Calculated properties

TaAl3 (I4/mmm), D022 structure, in uniaxial strain normal to (100), lateral lattice held by RPBE (remark: not checked against measurements; in r2SCAN an instability sets in before the peak) → ideal strength under uniaxial strain (first maximum of the true stress) 26.8 GPa, ε_eng at peak tensile stress 24 %
Cl-adsorbed Rh(111) (θ = 1.3 Cl/nm², initially adsorbate-free surface), reaction 1/2 Cl2(g) → Cl(surface), surface unit cell of 0.75 nm² by rev-vdW-DF2//r²SCAN+rVV10 (remark: r2SCAN+rVV10 missed its lab check; its electronic state is in doubt; r2SCAN+rVV10's magnetism here may be an artefact) → mean reaction energy between zero coverage and this coverage -2.18 eV
[Pd(NO3)2(H2O)2] species in an aqueous medium, square planar, singlet, ligand bound by 2 O; ligand, in any protonation state: nitrate by ωB97M-V/SMD//B3LYP-D4 with 12 explicit outer waters → total charge on the outer waters from IAO population analysis 0.25 e
Si vacancy near the SiO2/Si0.5Ge0.5(001) interface (Si0.5Ge0.5 strained to Si), in the Si0.5Ge0.5, 4.9 Å away from interface 1, site bonded to 2 germanium and 2 silicon atoms by hybrid DFT (HSE06) (remark: one site in one model; one charge is only metastable; the defect moves or rebonds away from this site; a nearby site is lower; a lower state of another sort isn't counted; this method missed its lab check; includes rebonding) → vertical charge transition level above the Si0.5Ge0.5 VBM (charge -3 → -2) 1.01 eV, configuration-coordinate difference ΔQ between the -2 and -3 charge states 17.5 amu^½ Å
β-silicon carbide, P replacing Si complexed with the C vacancy, 3C polytype, charge +2, spin 1/2, about C3v symmetry, nucleus: Si with 3 C at 1.84 to 1.86 Å, 3.27 Å from the atom with the most spin, mean of 3 alike by DD-PBE0 on HSE06 geometries (remark: the isotropic part lacks core polarization) → ²⁹Si a_iso -36.8 MHz, ²⁹Si anisotropic hyperfine parameter b (with A∥ = a + 2b) -7.82 MHz
zinc-blende-structure ZnS(110), clean, etch step COF2(g) → COF (on 1 S) + F (on 1 Zn) (COF2 breaking its C-F bond), surface unit cell of 1.22 nm² by r²SCAN+rVV10 (remark: not checked against measurements; a lower path may exist) → barrier height measured from the adsorbed state 0.96 eV, transition state energy with respect to the separated reactants 0.38 eV, transition-state energy relative to the final state, E_TS − E_FS 0.39 eV, overall energy barrier (largest energy rise from any state to any later state) 0.96 eV
ZnInGaO4 (R3m), Sb on Zn's site, ordered model, charge +3, no free-carrier scattering, 1e20 defects/cm³ by PBEsol (partly with r²SCAN force constants) + T-matrix and Boltzmann transport (remark: the same calculation in r2SCAN missed its lab check on dopants that give free carriers; the defect's scattering is probably a little low; the real, disordered material conducts heat much less well) → defect contribution to the mean phonon scattering rate at 0.5 THz 0.052 ns⁻¹, defect contribution to the mean phonon scattering rate at 1 THz 1.1 ns⁻¹, defect contribution to the mean phonon scattering rate at 2 THz 63 ns⁻¹
scission of the In-O linkage in In(OH)2(H2O)-OGa(OH)2(H2O), a cluster model for an oxide containing In, Ga, Zn or Sn such as IGZO or ITO, by HCl in water, 3 additional explicit water molecules, 1 M preassociated etchant, incoming ligand binds to the metal first by LC-ωPBE-D3(BJ)/SMD//B3LYP-D4 (remark: this method missed its lab check; the change with temperature is unreliable; the metal has fewer neighbors than in many solids, so may react far more easily than its film; the metal may hold too few waters; ωB97M-V's barriers on metals are below measured ones; forms with a further bridge, which can be much lower, were left out) → log10 of the per-bond transition state theory rate in s⁻¹ at 80 °C with 1 M preformed etchant complex 7.7
amorphous As2Se3, reaction As-As + HF → As-F + H-As of one molecule with one As-As bond, at one 2.55 Å bond picked for a low transition state, with the attacked As bonded to 2 Se and 1 As, and the leaving As to 2 Se and 1 As at angles of 101° and 103° to the bond, at the transition state by r²SCAN+rVV10 (remark: a learned potential made the glass; other bonds change too; the highest of 3 saddles) → Bader charge on As at the site of attack 0.44 e, partial charge (Bader) on the leaving As 0.40 e, Bader charge of the fluorine from the molecule -0.71 e, Bader charge of the transferred hydrogen 0.13 e
pristine InP(110), Si atom (in Cl3Si; bonded to 3 Cl, and to In of the surface) of the adsorbed product of the step Si2Cl6 → SiCl3* + SiCl3* (SiCl3 = trichlorosilyl), adsorbed at a surface density of 0.68 × 10¹⁴ per cm² by r²SCAN ΔSCF on r²SCAN+rVV10 geometries (remark: not checked against measurements; the product may have lower forms) → BE(Si 2p3/2) − BE(Si 2p3/2, Si bonded to 3 Cl and Si in Si2Cl6 gas) -2.24 eV, initial-state contribution to the Si 2p3/2 core-level shift relative to Si bonded to 3 Cl and Si in gas-phase Si2Cl6 -0.50 eV, core-hole screening contribution to the Si 2p3/2 binding energy shift with respect to Si bound to 3 Cl and another Si in gaseous Si2Cl6 -1.74 eV
solution-phase reaction H2O2 + Sn(OH)3(NHSnF3) → SnF3(OOH) + Sn(OH)3(NH2) (solvent: water), in pure water, 1 M undissociated molecules, continuum solvation only by LC-ωPBE-D3(BJ)/SMD//B3LYP-D4 (remark: checked against only a few measurements) → ΔG_rxn at 25 °C 32.7 kJ mol⁻¹
surface step Al(C2H5)* + H* → Al* + C2H6* on the Al/Ru-terminated RuAl(110) surface by RPBE//rev-vdW-DF2 (remark: this method puts whole depositions too far uphill) → Δ_rE for separately adsorbed species 0.57 eV
gaseous NiF(acac), name: (acetylacetonato)fluoronickel by binary-encounter-Bethe (BEB) theory on G0W0 levels//ωB97X-D3(BJ) (remark: not checked against measurements) → total EI cross section (70 eV) 18.5 Å², total EI cross section (100 eV) 19.0 Å², total EI cross section (200 eV) 16.5 Å², total EI cross section (500 eV) 10.6 Å², total EI cross section (1000 eV) 6.67 Å²
short-circuited RuO2(100)/Pca2_1-Hf0.5Zr0.5O2(001)/RuO2(100) heterostructure with each electrode terminated by its O plane, 8 cation planes thick, ordered alloy, rutile RuO2 strained to fit the film, abrupt single-domain model, polarization counted from cubic fluorite, with 1/2 O added for each outermost cation at its top interface, polarized toward the top interface by LDA on r²SCAN+rVV10 geometries (remark: not checked against measurements) → electric field in the film perpendicular to the interfaces (positive in the polarisation direction) 2.5 MV/cm
H2 adsorbed on Ru/Si-terminated CsCl-type RuSi(110) precovered with 8.2 Cl per nm², 0.97 nm² cell by rev-vdW-DF2 (remark: the layer rearranges into a higher form than its reference, and a lower one may exist; the layer has a lower arrangement that the search missed; the search may have missed a lower arrangement of the layer) → net charge of the adsorbed species by Bader analysis 0.06 e, ΔΦ (after minus before adsorption) -0.08 eV, highest harmonic wavenumber of the adsorbate 2886 1/cm
gallium zinc oxide (amorphous, 2 Ga per 1 Zn), Ga atom (neighbours O at 1.82, 1.87 and 1.88 Å; H at 1.54 Å; nearest metal Ga at 2.72 Å; 1.54 Å from the defect) at an O vacancy with one H 3.5 Å away (charge -1; as H on metal; the missing O was bonded to 2 Ga and 1 Zn; the metals nearest to the vacant site are Ga at 1.3 Å, Ga at 1.8 Å, Zn at 2.1 Å, Ga at 3.2 Å and Ga at 3.5 Å) by r²SCAN ΔSCF (remark: not checked against measurements; a learned potential made the glass; metals trap two of the electrons; without the cell's charged background, about 0.2 eV higher per unit of positive charge) → Ga 2p binding energy relative to the average for gallium in the defect-free film -0.45 eV
Si-site vacancy close to the SiO2/Si0.25Ge0.75(001) interface with relaxed Si0.25Ge0.75, in the Si0.25Ge0.75, 2.4 Å away from interface 1, site bonded to 2 germanium and 2 silicon atoms by HISS (remark: one site in one model; includes a wider rearrangement of the stack; the same calculation in HSE06 missed its lab check) → E_t − E_v (0/-1), Si0.25Ge0.75 0.34 eV
tetragonal hafnium silicate (HfSiO4) (I41/amd), vanadium replacing Si by G₀W₀@r²SCAN + r²SCAN relaxation energies (remark: less sure for a partly filled d or f shell; the host's gap may be too narrow; not converged with the cell's size; not checked against measurements) → (+1/0) defect level above the top of the valence band 3.72 eV
Tb-doped antipolar orthorhombic Pbca ZrO2 with 6.25% Tb on the cation sites and 1.56% charge-compensating O vacancies on the O sites, fully relaxed, single Zr30Tb2O63 SQS by r²SCAN+rVV10 (remark: not checked against measurements) → energy difference from the polar Pca2_1 phase, E − E(Pca2_1) -8.4 meV per formula unit
monoclinic hafnium oxide, C replacing O complexed with Si replacing Hf, at the O site with 4 Hf neighbors (average distance 2.20 Å), spin moment 1 μB in the -1 charge state and 0 μB in the -2 charge state by DFT (r2SCAN) (remark: one charge is never the lowest (negative U); such values missed their lab check) → emission linewidth at 0 K for electron capture by the -1 charge state 0.50 eV
gallium zinc oxide (amorphous, 5 Ga per 1 Zn), O atom (bonded to 3 Ga; 2.62 Å from the defect) (the lower in coupling of 2 such) at interstitial H (charge -1; as H on metal; nearest metals Ga at 1.6 Å, Ga at 2.6 Å, Ga at 2.7 Å, Ga at 2.8 Å and Zn at 2.9 Å) by DFT (r2SCAN) (remark: such values missed their lab check; a learned potential made the glass; usually not the lowest form at this charge; the sign means little, as η is near 1) → ¹⁷O quadrupole coupling C_Q (eQV_zz/h) 3.91 MHz, EFG asymmetry parameter η 0.91
the gas-phase oxidative addition Rh(EtCp) + H2O → RhH(EtCp)(OH) by ωB97X-D3(BJ) → Hirshfeld partial charge on the Rh atom of the first reactant 0.23 e, length of the reacting O–H bond in the second reactant 0.96 Å, BO_Mayer(O–H) of the reacting bond in reactant 2 1.00, Hirshfeld charge of the oxygen atom in the second reactant -0.33 e
reaction ScCp2Cl* → Sc(cyclo[CCHCHCHCH])CpCl* + H* on Al/Sc-terminated Al3Sc(111) precovered with 3.4 CH3CH(CH2)CH3 per nm², 2.03 nm² surface supercell by optB88-vdW//rev-vdW-DF2 (remark: the same calculation in rev-vdW-DF2 missed its lab check on clean surfaces' barriers; it binds differently on the clean surface) → transition-state destabilization relative to the clean surface, both energies referenced to the gas (positive = less stable) 1.70 eV
hydroxylated monoclinic ZrO2(-111), with 4.5 bridging OH per nm², N atom (bonded to 3 F, and to Zr of the surface) of intact adsorbed NF3, coverage 0.75 per nm² by PBEsol ΔSCF on r²SCAN+rVV10 geometries (remark: its lab check passed, but had no case like this; at best metastable, as a reacted form is lower; less sure, as electrons probably drifted into a level that the hole pulls down; functionals disagree widely) → N 1s BE (vs. E_vac of the adsorbate-free surface, one-point calibration to experiment) 411.89 eV